Simulation summary

crystal; symmetry; case; functional; remark; result
ordered In0.75Ga0.25P; P-43m; holes; HSE06+SOC; -; max. power factor/τ (Seebeck magnitude ≥ 100 μV/K, T = 300 K) 14 ×10¹⁰ W/(m K² s)
ordered Cd0.75Zn0.25O; Pmn21; electron transport; HSE06+SOC; -; "maximum PF/τ at 300 K 1.7 ×10¹⁰ W/(m K² s); maximum PF/τ at 600 K 4.7 ×10¹⁰ W/(m K² s); maximum PF/τ at 900 K 8.5 ×10¹⁰ W/(m K² s)"
BaTeO3; P21/m; electron transport; r2SCAN+SOC; -; "maximum PF/τ at 300 K 11 ×10¹⁰ W/(m K² s); maximum PF/τ at 600 K 20 ×10¹⁰ W/(m K² s); maximum PF/τ at 900 K 29 ×10¹⁰ W/(m K² s)"
Cu2HgIn2S5; Cm; electron transport; r2SCAN+SOC; The undoped crystal's own electrons and holes change the coefficient by 10 μV/K or more up to 10¹⁸ per cm³ at 300 K, up to 10¹⁹ at 600 K and up to 10¹⁹ at 900 K, and the second set's often at heavier doping and lower temperature too. Those values hang on the gap, and on giving electrons and holes the same relaxation time. r2SCAN usually makes a gap too narrow. HSE06 gives these bands a gap of 0.75 eV; "maximum PF/τ at 300 K 0.76 ×10¹⁰ W/(m K² s); maximum PF/τ at 600 K 2.7 ×10¹⁰ W/(m K² s); maximum PF/τ at 900 K 5.5 ×10¹⁰ W/(m K² s)"
ordered Hf0.5Ti0.5S2; C2/m; electron transport; HSE06+SOC; -; "maximum PF/τ at 300 K 19 ×10¹⁰ W/(m K² s); maximum PF/τ at 600 K 54 ×10¹⁰ W/(m K² s); maximum PF/τ at 900 K 87 ×10¹⁰ W/(m K² s)"
rock-salt RbI; -; holes; HSE06+SOC; -; "maximum PF/τ at 300 K 9.6 ×10¹⁰ W/(m K² s); maximum PF/τ at 600 K 25 ×10¹⁰ W/(m K² s); maximum PF/τ at 900 K 34 ×10¹⁰ W/(m K² s)"
In2BP3O12; P63/m; electron transport; HSE06+SOC; -; "maximum PF/τ at 300 K 3.1 ×10¹⁰ W/(m K² s); maximum PF/τ at 600 K 8.4 ×10¹⁰ W/(m K² s); maximum PF/τ at 900 K 15 ×10¹⁰ W/(m K² s)"
C12H14O16Zn3; P-1; holes; r2SCAN+SOC; The holes are so heavy that they may hop rather than move in bands, which the calculation assumes; "maximum PF/τ at 300 K 3.7 ×10¹⁰ W/(m K² s); maximum PF/τ at 600 K 2.2 ×10¹⁰ W/(m K² s); maximum PF/τ at 900 K 1.7 ×10¹⁰ W/(m K² s)"
K2AgAs; Cmcm; holes; HSE06+SOC; -; "maximum PF/τ at 300 K 12 ×10¹⁰ W/(m K² s); maximum PF/τ at 600 K 23 ×10¹⁰ W/(m K² s); maximum PF/τ at 900 K 31 ×10¹⁰ W/(m K² s)"
Zn2SiS4; I-42m; electron transport; r2SCAN+SOC; -; "maximum PF/τ at 300 K 12 ×10¹⁰ W/(m K² s); maximum PF/τ at 600 K 36 ×10¹⁰ W/(m K² s); maximum PF/τ at 900 K 63 ×10¹⁰ W/(m K² s)"
hexagonal BaBr2; P-62m; electron transport; r2SCAN+SOC; -; "maximum PF/τ at 300 K 3.2 ×10¹⁰ W/(m K² s); maximum PF/τ at 600 K 8.8 ×10¹⁰ W/(m K² s); maximum PF/τ at 900 K 16 ×10¹⁰ W/(m K² s)"
rock-salt GeTe; -; holes; HSE06+SOC; -; "maximum PF/τ at 300 K 56 ×10¹⁰ W/(m K² s); maximum PF/τ at 600 K 160 ×10¹⁰ W/(m K² s); maximum PF/τ at 900 K 270 ×10¹⁰ W/(m K² s)"
KOH; P21/c; holes; HSE06+SOC; -; "maximum PF/τ at 300 K 11 ×10¹⁰ W/(m K² s); maximum PF/τ at 600 K 17 ×10¹⁰ W/(m K² s); maximum PF/τ at 900 K 20 ×10¹⁰ W/(m K² s)"
Sr8CaP6; R-3; electrons; HSE06+SOC; -; "maximum PF/τ at 300 K 5.4 ×10¹⁰ W/(m K² s); maximum PF/τ at 600 K 14 ×10¹⁰ W/(m K² s); maximum PF/τ at 900 K 24 ×10¹⁰ W/(m K² s)"
ordered In0.5Al0.5Sb; R3m; holes; r2SCAN+SOC; The undoped crystal's own electrons and holes change the coefficient by 10 μV/K or more up to 10¹⁸ per cm³ at 900 K, and the second set's often at heavier doping and lower temperature too. Those values hang on the gap, and on giving electrons and holes the same relaxation time. r2SCAN usually makes a gap too narrow. HSE06 gives these bands a gap of 0.91 eV; "max. power factor/τ (Seebeck magnitude ≥ 100 μV/K, T = 300 K) 3.5 ×10¹⁰ W/(m K² s); max. power factor/τ (Seebeck magnitude ≥ 100 μV/K, T = 600 K) 15 ×10¹⁰ W/(m K² s)"
Rb2LaNb2O7Cl; P4/mmm; electrons; r2SCAN+SOC; -; "maximum PF/τ at 300 K 7.0 ×10¹⁰ W/(m K² s); maximum PF/τ at 600 K 15 ×10¹⁰ W/(m K² s); maximum PF/τ at 900 K 21 ×10¹⁰ W/(m K² s)"